When MnCoPdNi (space group Pmm2, #25) is calculated with MACE-MPA-0 (machine-learned potential) (remark: without LO-TO splitting), the highest phonon wavenumber at q = 0 (without LO–TO splitting) is 216 cm-1.